PBEsol gives K2CaCdSb2 (space group P-4m2) a bulk modulus of 23 GPa.